formula & space group & theory & compression modulus [GPa] & experimental value \\
\hline
Ba$_3$Sr$_2$In$_4$ & #164 & r2SCAN & 21 & - \\
Sr$_3$Mn$_2$NbO$_9$ & #164 & r2SCAN+U & 173 & - \\
2H-tungsten disulphide & #194 & r2SCAN+rVV10 & 60 & bulk modulus 61 GPa \\
Pb$_2$CoTeO$_6$ & #148 & r2SCAN+U & 138 & - \\
FeNbF$_6$ & #2 & r2SCAN+U & 15 & - \\
DyAl3 & P63/mmc & r2SCAN & 81 & - \\
C$_{14}$H$_{10}$Cl$_4$ & #4 & r2SCAN+rVV10 & 10 & - \\
NbZnAl & Amm2 & r2SCAN & 156 & - \\
WFeB & #62 & r2SCAN & 286 & - \\
YRu$_2$GeP & #107 & r2SCAN & 162 & - \\
ScNiBC & #129 & r2SCAN & 187 & - \\
BaMgZn & #189 & r2SCAN & 25 & - \\
CaMg$_4$Sn$_2$ & #136 & r2SCAN & 44 & - \\
NiPd$_2$O$_2$(SeO$_4$) & #15 & r2SCAN+U & 143 & - \\
Fe6 Ga6 Tm1 & Immm, #71 & r2SCAN & 130 & - \\
NbRh$_5$Zn$_4$ & #123 & r2SCAN & 189 & - \\
Al$_2$GeS$_4$ & #12 & r2SCAN & 69 & - \\
1:2 ordered perovskite barium magnesium niobate & - & r2SCAN & 142 & - \\
FeSn2O2Cl2 & C2/m & r2SCAN+U+rVV10 & 34 & - \\
Ta$_5$Ga$_2$Sn & #140 & r2SCAN & 195 & - \\
fully lithiated graphite (LiC$_6$) & - & r2SCAN & 161 & - \\
Cs2KBiF6 & Fm-3m & r2SCAN & 33 & - \\
Ca$_4$Ta$_2$O$_9$ & #176 & r2SCAN & 108 & - \\
MgNi$_2$RhB & #123 & r2SCAN & 177 & - \\